First-principles data

## triclinic Ca4P6O19 (space group P-1)
diffusion Monte Carlo on cohesion (with LDA's fixed nodes) results
E_coh (DMC): 5.65 eV atom⁻¹

## monoclinic Si2C6H18S (space group C2/c)
diffusion Monte Carlo on cohesion (with LDA's fixed nodes) results
E_coh (DMC): 4.01 eV atom⁻¹

## trigonal NaAlPH (space group P3m1)
diffusion Monte Carlo on cohesion (with LDA's fixed nodes) results
E_coh (DMC): 3.16 eV atom⁻¹

## orthorhombic CaB2C6 (space group Fmm2)
diffusion Monte Carlo on cohesion (with LDA's fixed nodes) results
E_coh (DMC): 6.843 eV atom⁻¹